r2SCAN on HSE06 geometries predicts that the (S_N–Zn_Al) defect complex in wurtzite aluminium nitride (charge +1, spin 1/2, about Cs symmetry, nucleus: N with 3 Al at 1.91 Å and 1 Zn at 2.14 Å, with the most spin) (remark: in a test radical the isotropic part was over 25% off the all-electron value) has an isotropic part of the nitrogen-14 hyperfine tensor of 29.0 MHz and an axial part b of the ¹⁴N hyperfine interaction (A∥ = a_iso + 2b) of 24.1 MHz.